DFT results

| Compound | Space group | Method | Result |
|---|---|---|---|
| Na$_4$PbMgIn$_2$Se$_2$S$_6$ | P2/m | DFT (r2SCAN) | cell volume per atom 21.8 Å³/atom |
| Hf$_5$BN$_3$ | R-3m | DFT (r2SCAN) | elastic shear modulus 93 GPa; Young's modulus of elasticity 245 GPa |
| Sc$_3$ZrC$_3$ | I4$_1$32 | DFT-PBEsol | formation energy -0.61 eV per atom |
| NiPd$_3$GeSb$_3$ | Pm | DFT (r2SCAN) | formation energy -0.34 eV per atom |
| Ti$_2$TaMnCo$_4$ | P4/mmm | DFT (r2SCAN) | density ρ 8.85 g/cc; decomposition energy (negative if stable) 24 meV per atom; cohesive energy E$_c$ 5.24 eV per atom; DOS at E$_F$ 0.49 per eV per atom |
| NaBiNiWO6 | R3 | hybrid DFT (HSE06) | calculated band-gap energy 3.46 eV |
| BaAl$_4$S$_7$ | Pmn2$_1$ | DFT (r2SCAN) | total magnetic moment per atom 0.00 μ_B/atom |
| Hf$_{15}$N$_{16}$ | Im-3m | DFT (r2SCAN) | total magnetic moment per atom 0.00 μ_B/atom |